(11-20) Be1 Te2 Zn1 surface (space group P3m1, #156), 4.1 Å thick film by r²SCAN -> calculated band gap 3.26 eV
B1 Ga1 P2 (space group Pm, #6) by r²SCAN -> lattice constant a 6.140 Å, lattice constant b 3.517 Å, lattice constant c 8.743 Å